Cu5Ni in No. 12, (010) slab, 15.1 Å film
functional: DFT-LDA
remark: doubtful
N(E) within ~0.2 eV of E_F: 0.443 states/eV per atom

Pb2Al2La in No. 164, (10-11) slab, 10.9 Å film
functional: DFT (PBE)
N(E) within ~0.2 eV of E_F: 0.568 states/eV per atom